1. Ba2Zn5Al3 (space group P-4m2, #115): r²SCAN resistivity times mean free path along worst axis 26.6 ×10⁻¹⁶ Ω m²
2. Sr3RuN3 (space group Cmcm, #63): r²SCAN field gradient Vzz (Ru) -6.30 ×10²¹ V/m², field gradient's asymmetry (Ru) 0.14, quadrupole coupling size (Ru) 70.1 MHz, highest NQR line (Ru) 20.9 MHz
3. CaCo4As2 (space group P42/mnm): r²SCAN computed band gap 0.00 eV
4. K2HfSeS2 (space group Cmcm, #63): r2SCAN+rVV10 field gradient Vzz (K) -1.35 ×10²¹ V/m², field gradient's asymmetry (K) 0.84, quadrupole coupling size (K) 1.97 MHz, highest NQR line (K) 1.09 MHz, field gradient Vzz (Hf) 13.6 ×10²¹ V/m², field gradient's asymmetry (Hf) 0.44
5. Mg2In5Bi4 (space group P2/m, #10): r2SCAN+rVV10 mean Bader basin volume (Mg) 7.9 Å³, mean Bader basin volume (In) 28.2 Å³, mean Bader basin volume (Bi) 37.9 Å³
6. ZnPdRh2O6 (space group Cmmm, #65): r²SCAN mean Bader basin volume (Zn) 9.9 Å³, mean Bader basin volume (Pd) 14.6 Å³, mean Bader basin volume (Rh) 11.3 Å³, mean Bader basin volume (O) 10.4 Å³
7. CuCrAsO6 (space group P4_2nm, #102): r2SCAN+U shifted to the HSE06 gap computed onset above band gap 0.11 eV, onset of direct absorption at 10 per μm 1.69 eV, direct absorption at 589 nm 17 per μm, efficiency of an ideal solar cell 0.5 μm thick by direct absorption 27.9 %
8. Sr3LaP3 (space group P213): r2SCAN+rVV10 mean electron effective mass 1.10 electron masses
9. Cs2HgSe2 (space group Pbam, #55): r2SCAN+rVV10 mean electron effective mass 0.53 electron masses
10. CsRbIrF6 (space group P312, #149): r²SCAN distance to the next valence band of its spin 0.00 eV, distance to the valence top of the other spin 0.29 eV
11. C13H7Cl2F4Hg2NO2 (space group P2_1, #4): r2SCAN+rVV10 mean Bader basin volume (N) 7.2 Å³, mean Bader basin volume (H) 6.1 Å³, mean Bader basin volume (Hg) 24.8 Å³, mean Bader basin volume (C) 9.4 Å³, mean Bader basin volume (O) 15.3 Å³, mean Bader basin volume (Cl) 29.3 Å³
12. WCoP8 (space group P-31c, #163): r²SCAN volume 14.5 Å³ per atom
13. Y4Mg3Ga (space group P4/mmm, #123): r²SCAN elastic constant (C11) 71.5 GPa, elastic constant (C12) 36.2 GPa, elastic constant (C13) 40.8 GPa, elastic constant (C33) 63.7 GPa, elastic constant (C44) 51.7 GPa, elastic constant (C66) 44.2 GPa
14. AgBiCuF6 (space group C2/c, #15): r²SCAN net magnetic moment 0.00 μB per atom
15. Ca3Cu6Al2 (space group Im-3m, #229): r²SCAN states at the Fermi level 0.56 per eV per atom
16. ZrTi2C2 (space group R-3m, #166): r²SCAN colour CIELAB (L*) 72, colour CIELAB (a*) 0.00, colour CIELAB (b*) 1, colour CIELAB (C*) 1